Computed values

Formula, Space group, Theory, Result
Ti2O3, Cc, DFT-r2SCAN, Curie–Weiss temperature 1.8 K; lowest magnon propagation speed 19 km s⁻¹
L21 Fe2VGa, -, DFT-r2SCAN, Curie–Weiss temperature -108 K
Mn3Ir, #59, DFT-r2SCAN, Curie–Weiss temperature -2200 K
MoCr3N, #221, DFT-r2SCAN, Curie–Weiss temperature 758 K